Simulation summary

Compound & Space group & System & Theory & Remark & Result \\
\hline
Sr$_{3}$AlO & Pm-3m, #221 & - & BLYP & - & cell volume per atom 29.0 Å3/atom \\
Rh$_{8}$PbGe$_{5}$Si$_{2}$ & Pm, #6 & dopants far apart & HISS & doubtful: it includes the strain energy of another functional's geometry & pair interaction energy E$_{int}$ (negative values indicate attraction) 0.009 eV \\
Sr$_{2}$MgAg$_{3}$Al$_{4}$ & P-4m2, #115 & neutral Ag$_\text{i}$, 30-atom host supercell & GGA-PBEsol & - & average DOS within approximately ±0.4 eV of the Fermi level 0.500 states/eV per atom \\
TaWN & P31m, #157 & C$_\text{N}$ (site 2 of 2), 1 out of 9 & rMS-RPBEl & doubtful: it includes the strain energy of another functional's geometry & ΔE$_{sub}$ 0.06 eV \\
(110) PbClBr surface & Pnma, #62 & film 3.9 angstroms in thickness & SOGGA & - & calculated smallest valence-to-conduction band gap at the same k-point 3.252 eV \\
Nb$_{5}$WMn$_{4}$ & P4/mmm, #123 & - & GGA-PBEsol & - & bulk modulus B 238 GPa \\
SrLa2RuO6 & R-3 & F substituting for O, 1 in 24 & r²SCAN+rVV10 & - & total spin magnetic moment of the cell 7 μB; maximum site-projected spin moment 1.333 μB \\
Y$_{6}$SiTe$_{3}$S$_{2}$ & C2/m, #12 & neutral Si$_\text{Te}$ (site 2 of 2), 36-atom host supercell & rev-vdW-DF2 & - & average DOS within approximately ±0.4 eV of the Fermi level 0.363 states/eV per atom \\
(11-20) CsLiTlBi surface & R3m, #160 & film 4.9 angstroms in thickness & HSE & - & specific surface energy 0.25 J/m² \\
ZrMoSeTe3 & P3m1 & Sb substituting for Te (site 3 of 3), 1 in 12 & r²SCAN+rVV10 & - & ΔE$_{sub}$ 1.44 eV \\
W$_{2}$NCl$_{8}$ & P-1, #2 & O$_\text{N}$, 1 out of 4 & r²SCAN+rVV10 & - & average DOS within approximately ±0.4 eV of the Fermi level 0.524 states/eV per atom \\
(11-20) Zr$_{2}$BTe surface & P6$_{3}$/mmc, #194 & film 9.0 angstroms in thickness & BEEF-vdW & - & vacuum work function 4.15 eV \\